formula; symmetry; method; computed band gap [eV]
Si2Te3S; P1; HSE06+D3(BJ); 1.2